Computed values

Compound & Symmetry & System & Functional & Result \\
\hline
tetragonal Ca3GeSe4 & P4/mmm & - & r2SCAN & mh* (harmonic average over directions) 0.166 mₑ; polycrystalline shear modulus in the Voigt-Reuss-Hill approximation 35.72 GPa; isotropic Young's modulus in the Voigt–Reuss–Hill (VRH) scheme 87.74 GPa; elastic constant C11 102.5 GPa; elastic constant C12 42.18 GPa \\
C6H10INO2 & P-1 & at 8 GPa & r2SCAN+rVV10 & mh* (harmonic average over directions) 1.924 mₑ \\